Q: What does PET-MAD, by classical dynamics give for YPd2Si2 (I4/mmm) (temperature: 1200)?
A: The linear thermal expansivity α averaged over 300–1200 K in MD with a foundation potential is 14.4 ppm/°C.

Q: What does PET-MAD, by classical dynamics give for RbAg3Al2 (Cmcm, #63) (temperature: 1200)?
A: The linear thermal expansivity α averaged over 300–1200 K in MD with a foundation potential is 26.5 ppm/°C.

Task: estimate the PET-MAD, by classical dynamics result for Hf3AlN (Cmcm) (temperature: 1200).
Answer: linear thermal expansivity α averaged over 300–1200 K in MD with a foundation potential 9.3 ppm/°C